DFT results

formula	case	functional	remark	result
H-terminated Si(001)-(2×1)	band of the scissor of BH2 bonded to two Si (one mode per cell) at the reacting site after the step BH3(g) + H* → BH2* + H2(g) (at a surface Si atom), cell area 2.4 nm²	GGA-PBEsol	the product may have lower forms	vibrational frequency in the harmonic approximation 1010 cm^-1
silylated amorphous SiO2 at coverages of 2.1 nm⁻² for OSi(CH3)3 and 2.1 nm⁻² for OH	band of the rock of CH3 bonded to Si (mixed with the antisymmetric Si-C stretch of CH3 bonded to Si; the 2nd highest in wavenumber of 3 such; 6 modes per cell), cell area 1.5 nm²	GGA-PBEsol	such values missed their lab check in r2SCAN+rVV10; one small patch, and a learned potential made the glass	intensity-weighted band centre (harmonic) 744 cm^-1